DFT results

| Crystal | Case | Theory | Remark | Mean ICOHP of the intact back bonds to Ag before the modification (lifted surface Ag bonded to 4 Br of the added atoms) [eV] | Mean ICOHP of the intact back bonds to Ag after the modification (lifted surface Ag bonded to 4 Br of the added atoms) [eV] |
|---|---|---|---|---|---|
| bare Ag(111) following bromine adsorption, 10.4 × 10¹⁴ cm⁻² Br added | 0.86 nm² cell | r2SCAN+rVV10 | a rebuilt layer, which a real surface needn't reach; from a provisional projection | -0.66 | -0.25 |